First-principles data

| formula | space group | functional | remark | result |
|---|---|---|---|---|
| FrIBr2 | #166 | r2SCAN+rVV10 | - | average Fr Bader charge 0.87 e; average I Bader charge 0.15 e; average Br Bader charge -0.51 e |
| NaMn(CO3)(PO4) | #4 | r2SCAN+U | - | Weiss temperature -22 K |
| Pr2(I2O6)(IO3)4 | #14 | r²SCAN | 4f levels left out | theoretical minimum direct band gap 3.95 eV; theoretical band gap including spin-orbit coupling 3.85 eV; theoretical SOC-corrected minimum direct gap 3.85 eV |
| La2Rh4CuSb3 | #115 | r²SCAN | - | ⟨V_Bader⟩(La) 21.8 Å3; ⟨V_Bader⟩(Rh) 20.8 Å3; ⟨V_Bader⟩(Cu) 14.4 Å3; ⟨V_Bader⟩(Sb) 21.9 Å3 |
| ScFeGa5 | #123 | r²SCAN | - | Sc 3d PDOS per atom integrated over occupied states 2.1; occupied Sc 3d band center relative to the Fermi level -2.35 eV; Fe 3d PDOS per atom integrated over occupied states 6.9; occupied Fe 3d band center relative to the Fermi level -2.36 eV; Ga 4s PDOS per atom integrated over occupied states 1.1; occupied Ga 4s band center relative to the Fermi level -6.71 eV |
| Sr5Ir2Zn5 | #12 | r²SCAN | - | Fermi-level DOS including spin-orbit effects 0.51 per eV per atom |
| Y2AgZn7 | #115 | r²SCAN | - | K_0 85 GPa |
| YPtAl2 | #62 | r²SCAN | - | DOS at the Fermi level 0.26 per eV per atom |